Calculated properties

crystal, symmetry, case, theory, remark, result
Mo(110)/m-HfO2(010)/Mo(110) stack with an interstitial H, -, "sheet concentration of 9.4×10¹³ cm⁻² in monoclinic-phase HfO2, located 3.5 Å from the electrode's outer atomic plane at interface 1", LAK, one site in one model; the defect moves or rebonds away from this site, Bader electrons gained by the electrode from the defect -0.78; Bader effective charge of the H atom (negative = electrons gained) -0.67 e
aqueous cleavage of the Si-H bond of SiH(NH2)2-H (a cluster model of hydrogen-rich nitride or polysilazane) by water, -, "+3 explicit H2O, pure H2O, associative", PBE0-D3(BJ)/SMD//B3LYP-D4, "this method missed its lab check; in ωB97M-V/SMD it lies below a neighboring minimum, so is no barrier from that side", Gibbs free energy change from the isolated reactants to the second transition state (involving 2 H transfers) at 25 °C 38.9 kJ/mol
cassiterite (SnO2), -, "interstitial magnesium (Mg_i), defect charge of +2", r²SCAN, -, Mg-O bond length (2 nearest O atoms) 1.90 Å; spring constant along the Mg–O axis for each of the 2 nearest O atoms 10.3 eV/Å²; interatomic distance r(Mg–O) to the 3rd through 6th closest O atoms 2.12 Å; spring constant for stretching between magnesium and the 3rd to 6th closest oxygen atoms 1.1 eV/Å²
wurtzite ZnO, P6_3mc, "pair made of gallium on the zinc site and copper on the zinc site (Ga_Zn–Cu_Zn), ground-state configuration in each charge state", r²SCAN, not checked against measurements, "min eig(Pij), elastic dipole tensor, q = +1, EF − E_VBM = 0 (positive for expansion) -1.0 eV; middle of the three eigenvalues of the elastic dipole P, charge state q = +1, Fermi level pinned at the VBM, P > 0 for expansion 1.3 eV; largest principal elastic dipole component, q = +1, Fermi level referenced to and set at the VBM (positive sign for lattice dilation) 3.3 eV"